When the etch step (*Si)2(*SiH)Si(OH) + HCl(g) → (*Si)(*SiH)SiCl(OH) + *SiH (HCl breaking the Si-Si back bond) on Si(100) 2×1 with each dimer OH-capped on one atom and H-capped on the other, the OH-capped atoms all on the same side of the row (lateral cell area of 1.18 nm²) is calculated with RPBE//r2SCAN+rVV10 (remark: not checked against measurements), the adsorption energy of the reactant in the initial state, negative when bound is -0.07 eV, the energy of reaction, separated reactants to product is 0.16 eV and the reaction energy from the separated reactants to the product, at the best site found is 0.07 eV.
We ran r2SCAN on nickel monoaluminide in Pm-3m ((110)[1-11] shear loading, all other σ$_{ij}$ = 0) and found that its minimum Ni–Ni distance at maximum stress among atoms that are neighbors in the unstrained crystal is 2.58 Å, its longest Ni–Ni bond length at peak stress (bonds as defined in the unstrained crystal) is 3.53 Å, its minimum Al–Al distance at maximum stress among atoms that are neighbors in the unstrained crystal is 2.58 Å, its longest Al–Al bond length at peak stress (bonds as defined in the unstrained crystal) is 3.53 Å, its smallest nickel–aluminum separation at maximum stress between atoms that were neighbours at zero strain is 2.48 Å and its max. Ni-Al interatomic distance at max. stress (zero-strain neighbor list) is 2.68 Å.
We ran HSE06 on r2SCAN geometries on an H atom (neighbours Ga at 1.57 Å (which has 3 O), In at 2.28 Å (4 O); nearest O at 2.45 and 2.66 Å) at interstitial H (charge -1; as H on metal; nearest metals Ga at 1.6 Å, In at 2.3 Å, Zn at 2.7 Å, Ga at 3.0 Å and Ga at 3.0 Å) in InGaZnO$_4$ (amorphous, low density, 4.75 g/cm³) (remark: such values missed their lab check, which had only other elements; a learned potential made the glass; usually not the lowest form at this charge; includes a lasting rearrangement of the glass) and found that its electric quadrupole coupling constant C_Q of the ²H nucleus is 0.070 MHz and its electric field gradient asymmetry parameter is 0.17.
When N on O's site next to interstitial Li in monoclinic HfO2 in P21/c (in its lowest form at each charge) is calculated with HSE06 (remark: the pair may not be bound; a charge isn't stable at this strain; not checked against measurements), the formation energy at +2% (001) biaxial strain relative to the unstrained crystal, charge state +2, Fermi level at the valence band maximum is -165 meV.
We ran r2SCAN+rVV10 on the reaction O-H* + O-SiMe2(NMe2)* → (O)2SiMe2* + HNMe2 (later ligand exchange; following O-H* + SiMe2(NMe2)2 → O-SiMe2(NMe2)* + HNMe2; the grafted Si is bonded to one O of the surface) on amorphous SiO2 with 4.1 OH per nm² (1.45 nm² cell) (remark: one patch of a glass that a learned potential made) and found that its q$_{Bader}$ of the reacting O atom at the TS is -1.58 e, its q$_{Bader}$ of the reacting H atom at the TS is 0.47 e, its q$_{Bader}$ of the reacting Si atom at the TS is 3.08 e and its q$_{Bader}$ of the reacting N atom at the TS is -1.31 e.
When 5-atom In cluster on the unpassivated (001) surface of β-Mo$_2$N-type tetragonal W$_2$N (adsorption only, no surface reaction) is calculated with r2SCAN+rVV10 (remark: this method missed its lab check; the program warned about an electronic state; the slab's magnetism may be an artefact; the surface is metastable, as it has a lower form), the energy of the heaped or upright form less the flat-lying form is 0.77 eV.
We ran PBEsol ΔSCF on r2SCAN+rVV10 geometries on a Si atom (bonded to 2 H, and to 3 Mo of the surface) of intact adsorbed Si2H6 on Mo(110) with one threefold-site O atom per two top-layer Mo atoms (2×1 periodicity) (adsorbate coverage of 0.89 per nm²) (remark: not checked against measurements; partly dissociated, with a bond stretched by over 18%) and found that its Si 2p3/2 core-level shift relative to Si bonded to 3 H and one Si in gas-phase Si$_2$H$_6$ after adding the work function of the adsorbate-free surface is -1.97 eV.
We ran PBEsol on BaAl2Si2 in Pnma (r2SCAN structure, axes b < a < c) and found that its Fermi velocity averaged over the Fermi surface is 4.50 ×10⁵ m/s.
When Si on P's site in zinc-blende InP in F-43m (net spin 1 μB at charge 0 and 0 μB at charge -1) is calculated with r2SCAN (remark: depends on the cell's size; this method missed its lab check), the (−1/0) level relative to the valence band maximum is 0.11 eV and the (−1/0) level's depth below the conduction band minimum is 0.92 eV. Measurements on InP (F-43m) find a defect level above the valence band of 0.03 eV (for Si, acceptor).
When the gas-phase reaction Ti(SiMe3)(NMe2)3 → Ti(NMe2)3 + SiMe3 is calculated with PBE0-D3(BJ), the reactant Ti-Si distance to the leaving group is 2.604 Å, the sum of Wiberg-Mayer bond orders to the leaving ligand is 0.77, the relaxed force constant of the bond that breaks is 105 N/m, the net Bader charge on the leaving group in the reactant is -0.38 e and the ΔE$_{elec}$ for dissociation into unrelaxed fragments is 248 kJ mol⁻¹.
When Rh(EtCp)(CO)2 adsorbed on Rh(111) is calculated with RPBE//rev-vdW-DF2 (remark: the same calculation in rev-vdW-DF2 missed its lab check), the adsorption energy (negative values indicate binding) is -1.35 eV and the formation energy referenced to solid Rh and gas-phase CH$_4$, H$_2$O and H$_2$ is 10.72 eV.
We ran HSE06 on the O self-interstitial in ordered Hf$_{0.5}$Zr$_{0.5}$O$_2$ in Pc (polar orthorhombic phase, Hf and Zr in alternate (001) planes, charge +1, spin 1/2, about C1 symmetry, nucleus: O with 1 O at 1.31 Å, 2 Zr at 2.15 to 2.22 Å and 1 Hf at 2.86 Å, part of the defect, 1.31 Å from the atom with the most spin) (remark: this charge is never the stable one) and found that its oxygen-17 hyperfine interaction tensor eigenvalue closest to zero is 32.5 MHz, its ¹⁷O principal hyperfine coupling constant (middle by magnitude) is 36.7 MHz, its principal component of A(¹⁷O) with the largest absolute value is -165 MHz and its A$_{iso}$^core(¹⁷O) is 54.2 MHz.
When the gas-phase electron-impact dissociative ionization e + SOCl$_2$ → SCl$_2$⁺ + O + 2e is calculated with CCSD(T)//ωB97X-D3(BJ) (remark: not checked against measurements), the thermochemical threshold at 0 K is 13.81 eV.
We ran LDA on an uncharged 180° domain wall in an NbOI2-type monolayer of NbOBr2 (at +2% strain along the metal-oxygen chain axis with the other axis held, started between two pairs of chains, two walls per 4 cells) (remark: not checked against measurements; the wall may be at a saddle, and functionals differ widely) and found that its wall line energy γ$_{DW}$ (negative values indicate a preference for stripes) is 0.33 meV/Å, its wall width (from the steepest gradient between rows) is 4.0 Å and its ratio of the peak polar displacement between domain walls to that of the monodomain layer is 1.
We ran scalar-relativistic PBE0 on an isolated Fe⁰–Cu⁰ atom pair (lowest-energy electronic solution found, head-on encounter, energy as E$_{CM}$) (remark: not checked against measurements) and found that its distance of closest approach at 1 eV is 1.774 Å, its distance of closest approach at 3 eV is 1.642 Å, its distance of closest approach at 10 eV is 1.428 Å, its distance of closest approach at 30 eV is 1.200 Å, its distance of closest approach at 100 eV is 0.947 Å and its distance of closest approach at 300 eV is 0.727 Å.
When a shorted capacitor of wurtzite Al0.67Sc0.33N (0001) between N-ended HfN(111) electrodes (8 cation planes thick, ordered alloy with zigzag chains of the rarer cation, rock-salt HfN strained to fit the film, abrupt single-domain model) is calculated with PBEsol on r2SCAN+rVV10 geometries (remark: the same calculation in r2SCAN+rVV10 missed its lab check; an electrode reconstructed; includes any change in the interface's bonding), the change in electron Schottky barrier height on polarization reversal (P away from minus toward the electrode) is 0.72 eV.
We ran r2SCAN+rVV10 on P21/c ZrO$_2$ co-doped with 3.12% La on the cation sublattice and 1.56% F on the anion sublattice (fully relaxed, single Zr$_{31}$LaO$_{63}$F SQS) and found that its ECN(La) is 6.7, its mean bond length around La is 2.348 Å, its ECN(Zr) is 6.7, its mean bond length around Zr is 2.144 Å, its ECN(O) is 3.4 and its mean bond length around O is 2.147 Å.
When a vacancy of N in wurtzite GaN in P63mc (net spin 0 μB at charge +3 and 1 μB at charge +2) is calculated with HISS (remark: one charge is never the lowest (negative U)), the configuration coordinate displacement ΔQ for the +3/+2 transition is 3.70 amu^½ Å and the maximum ionic displacement between the +3 and +2 charge states is 0.21 Å.
We ran PBE0-D4//rev-vdW-DF2 on ZrCl$_4$ sublimation (one-dimensional polymer, space group P2/c, primitive-cell Z = 2) (remark: the same calculation in rev-vdW-DF2 missed its lab check on differences between like compounds) and found that its static sublimation energy without vibrational contributions is 95.0 kJ mol⁻¹, its ΔH$_{subl}$ at T = 298 K is 90.2 kJ mol⁻¹ and its D4 dispersion correction to the static sublimation energy is 66.1 kJ mol⁻¹.
When Si substituting for Al at the (110) antiphase boundary in IrAl in Pm-3m (R = 1/2[1-11], after in-plane sliding away from the ideal structure) is calculated with r2SCAN (remark: not checked against measurements; the reference site may not be converged), the E$_{seg}$ at the site nearest the fault plane, negative for binding is -0.994 eV.
We ran r2SCAN on an interstitial Cl atom in Ru$_2$Al$_3$ in I4/mmm (lowest-energy site, Cl coordinated by 2 Al and 4 Ru, Cl from HCl with H$_2$ as by-product) (remark: not checked against measurements) and found that its dissolution energy neglecting zero-point vibrations is 5.20 eV and its E$_{sol}$ (with ZPE) is 5.22 eV.
When gaseous CoCp(C2H4)2 is calculated with ωB97M-V//PBE0-D3(BJ), the ground-state spin multiplicity, M = 2S + 1 is 1.
We ran ωB97M-V/SMD//B3LYP-D4 on the aqueous cleavage of the Si-N bond of Si(NH2)3-NHSi(NH2)3 (a cluster model of silicon nitride) by HF with H3O⁺ (3 further explicit waters, etchant at 1 mol/L, its parts already together, associative path) (remark: this method missed its lab check) and found that its ΔE$_{elec}$ of the adduct intermediate Int3 vs. separated reactants is -193.6 kJ mol⁻¹, its TS4 electronic energy for the H-transfer step referenced to the reactants at infinite separation is -188.8 kJ mol⁻¹, its E$_{rel}$ of intermediate 4 (adduct, electronic energy, zero at isolated reactants) is -226.1 kJ mol⁻¹, its electronic energy of the fifth transition state relative to the separated reactants (H transfer) is -213.0 kJ/mol, its ΔE$_{el}$(INT5, adduct) vs. separated reactants is -264.2 kJ mol⁻¹ and its electronic energy of the sixth transition state relative to the separated reactants (H transfer) is -222.1 kJ/mol.
When gaseous IrMeF2 (name: difluoro(methyl)iridium) is calculated with PBE0-D3(BJ)//ωB97X-D3(BJ) (remark: not checked against measurements), the vertical ionization potential is 9.80 eV, the adiabatic ionization energy is 9.71 eV, the electron affinity (vertical) is 1.80 eV, the adiabatic electron affinity E$_{ea}$ is 2.10 eV and the VDE (anion) is 2.38 eV.
When heavily Sn-doped Si$_3$Ge (P-4m2) with 6.25% substitution on the Ge sublattice (7.5×10²⁰ cm⁻³) (long-range-ordered alloy, regularly spaced neutral dopants, constrained to the pristine r2SCAN cell, no SO coupling) is calculated with LAK on r2SCAN geometries (remark: not checked against measurements), the conduction band velocity normalized to the undoped band's at the level one electron per dopant would reach (corrected for the dopant array's band folding) is 1, the conduction-band unfolding weight at the nominal Fermi energy for one electron per impurity is 99 %, the Sn character of the conduction band at the Fermi level corresponding to one electron per dopant is 1.7 % and the percentage contribution of the replaced atom to the undoped conduction band, at the level it would fill to if each dopant gave one electron is 1.6 %.
When the gas-phase reaction Ru(EtCp)(dmpd) → Ru(dmpd) + EtCp (dmpd: 2,4-dimethylpentadienyl) is calculated with a collision-limit estimate on ωB97M(2)//PBE0-D3(BJ) (remark: not checked against measurements; far from the other functionals), the log10 k$_∞$ (s⁻¹), upper bound, 200 °C is -41.7, the log10 k$_∞$ (s⁻¹), upper bound, 300 °C is -30.6 and the log10 k$_∞$ (s⁻¹), upper bound, 400 °C is -22.8.
We ran HSE06 on interstitial-type H defect near the boundary of non-crystalline Al$_2$O$_3$ on non-crystalline InGaZn$_4$O$_7$ (distance to interface 2 = 1.7 Å, in a-InGaZn$_4$O$_7$, CN(O) = 1 at q = +1, CN(Zn) = 2 at q = -1) (remark: one site in one model) and found that its total spin moment in charge state -1 is 0.00 Bohr magnetons, its length of the shortest bond formed by the H atom, with Zn, charge state -1 is 1.8 Å and its IAO charge on the hydrogen atom (q = -1) is -0.56 e.
When the gas-phase dissociative electron attachment e⁻ + SiCpF → SiF⁻ + Cp is calculated with PBE0-D3(BJ)//ωB97X-D3(BJ) (remark: not checked against measurements), the thermochemical threshold at 0 K is 2.36 eV.
When the gas-phase dissociation Al(Me-amd)⁻ → Al⁻ + Me-amd (Me-amd: N,N'-dimethylacetamidinato) is calculated with ωB97M-V//ωB97X-D3(BJ) (remark: not checked against measurements; the ion is at best metastable; a dipole-bound anion wouldn't show in this basis), the 0 K dissociation energy is 3.63 eV.
We ran HSE06 on r2SCAN+rVV10 geometries on rock salt AlN with Mg on 4.17% of the cation sites and Zr on 4.17% of the cation sites (stress-free, one quasi-random Al44Mg2Zr2N48 cell) (remark: the same calculation in r2SCAN+rVV10 missed its lab check) and found that its total energy difference with respect to the wurtzite phase is 263.5 meV per formula unit.
When a Ga atom (neighbours O at 1.84, 1.85, 1.88 and 1.92 Å; nearest metal Ga at 2.94 Å; 2.39 Å from the defect) at an O vacancy (charge +2; the missing O was bonded to 1 In and 3 Ga; nearest metals In at 2.0 Å, Ga at 2.2 Å, Ga at 2.4 Å, Ga at 2.8 Å and Ga at 3.3 Å) in amorphous In-Ga oxide (In:Ga = 1:5) is calculated with r2SCAN ΔSCF (remark: not checked against measurements; a learned potential made the glass; includes a lasting rearrangement of the glass; without the cell's charged background, about 0.2 eV higher per unit of positive charge), the ΔE$_B$(Ga 2p) with respect to the pristine-film Ga average is 0.68 eV.
We ran binary-encounter-Bethe (BEB) theory on Hartree-Fock orbitals with an ωB97M-V threshold on gaseous AuCl(NH3) (name: amminechlorogold) (remark: not checked against measurements; Hartree-Fock's electronic state may differ from DFT's) and found that its electron collisional ionisation rate coefficient in a Maxwellian plasma with kT_e = 2 eV is 6.4e-16 m³/s, its electron collisional ionisation rate coefficient in a Maxwellian plasma with kT_e = 3 eV is 4.3e-15 m³/s, its electron collisional ionisation rate coefficient in a Maxwellian plasma with kT_e = 5 eV is 2.3e-14 m³/s and its electron collisional ionisation rate coefficient in a Maxwellian plasma with kT_e = 10 eV is 1e-13 m³/s.